Computed values

a Si vacancy near the interface of nitrided SiO2 on Si0.75Ge0.25(110) strained to Si (8.5 Å into the Si0.75Ge0.25 from interface 1, at a site bonded to 3 Ge + 1 Si) was studied in HSE06 (remark: one site in one model; one charge is only metastable; this method missed its lab check), where its E(+2/+1) − EV, with EV of Si₀.₇₅Ge₀.₂₅ equals -0.24 eV, its (+2/+1) charge transition level below the CBM of Si₀.₇₅Ge₀.₂₅ equals 1.13 eV, its ε(+2/+1) − E_VBM, a-SiO₂ equals 3.53 eV, its (+2/+1) charge transition level below the CBM of amorphous SiO₂ equals 3.95 eV, its E(+1/0) − EV, with EV of Si₀.₇₅Ge₀.₂₅ equals -0.13 eV and its (+1/0) charge transition level below the CBM of Si₀.₇₅Ge₀.₂₅ equals 1.02 eV.